We ran PBEsol on Ti12Sn3Pb [Imm2] and found that its polycrystalline P-wave velocity is 5.174 km/s, its shear sound speed (polycrystalline) is 2.503 km/s and its Debye temperature from elastic constants is 322.8 K.

We ran EAM (force field) on FeCo4NiPd2 [Cm] and found that its bulk modulus B is 165 GPa.

We ran r²SCAN on the Ag_Ru defect (site 2 of 3) in Ru3Co6Cu5 [P3m1] (doped with 16.7% silver) and found that its DOS within ~0.4 eV of EF is 0.764 states/eV per atom, its spin polarization ratio near the Fermi energy is -24.37 % and its largest local magnetic moment (spin contribution) is 1.932 Bohr magnetons.

We ran HSE06 on a film with its surfaces parallel to the (110) planes of WRu3Al2 (film thickness ~8 Å, {110}-oriented with respect to the parent cubic axes, Ni in place of the outermost Al) and found that its work function is 4.93 eV.